At the r2SCAN+SOC level, the (100) surface of Pd5In2Ge (Pbam) (11.2 Å film) shows a work function φ of 4.42 eV.
According to PET-OMat-S (machine-learned potential), Pb2Sn2SeTe3 (No. 166) has a lowest Γ-point phonon frequency excluding acoustic modes (imaginary reported as negative) of -28.27 1/cm.
At the r2SCAN+SOC level, dihafnium silicide (No. 140) (remark: doubtful: it includes the strain energy of another functional's geometry) shows a ΔH_f of -0.79 eV/atom. When it is measured, the formation enthalpy is -190 kJ/mol (298 K).
According to DFT (r2SCAN), Hf5TiN6 (No. 187) has a lattice parameter a of 3.112 Å and a lattice parameter c of 16.14 Å.
At the optPBE-vdW level, Ni2In5Au3Ag2 (Imm2) shows a theoretical band gap of 0.00 eV.
According to MACE-MPA-0 (machine-learned potential), a neutral missing arsenic atom (next to 3 Al and 1 In) in InAl3P2As2 (No. 156) (vs. pure elements, 72 atoms/cell) has an E_f of 2.97 eV.
According to rVV10, PbZnTe2 (P3m1) has a compression modulus of 25 GPa.
According to BLYP, CoPtPdNi (100) (No. 119) (t_film = 3.8 Å) has a net magnetization of 0.87 Bohr magnetons per atom.
At the hybrid DFT (HSE06) level, Ni2Al2Se5 (No. 164) (remark: not the ground state; doubtful) shows a theoretical band gap of 0.00 eV.
At the hybrid DFT (HSE06) level, Mg substituting for Ag in IrAgCu6 (P4/mmm) (1 in 4) shows a density of electronic states g(E) within roughly 0.4 eV on either side of the Fermi level of 0.300 states/eV per atom.
According to DFT-PBEsol, neutral aluminum on the copper site in TiCuAl4 (No. 139) (24-site supercell) has a density of electronic states g(E) within roughly 0.4 eV on either side of the Fermi level of 0.731 states/eV per atom.
According to DFT (r2SCAN), HfCrSi (100) (No. 62) (t_film = 13.3 Å) (remark: doubtful) has a work function φ of 3.39 eV.
At the PBEsol+D3(BJ) level, a neutral Ga-on-Al antisite (site 4 of 4) in InGa2Al5N8 (Pmm2) (32-atom cell) shows a theoretical largest E_g near the Fermi energy of 1.819 eV and a theoretical E_LUMO − E_HOMO of 1.819 eV.
At the BEEF-vdW level, the (10-10) surface of Zr3Rh2NiGa3 (P-62m) (18.5 Å film) shows a work function φ of 4.01 eV.
At the DFT (r2SCAN) level, the (010) surface of CdZnS2 (Cm) (5.9 Å film) shows a theoretical band gap of 2.44 eV.
According to DFT (r2SCAN), bismuth niobate (001) (No. 88) (t_film = 8.4 Å) has a surface formation energy of 0.64 J m⁻².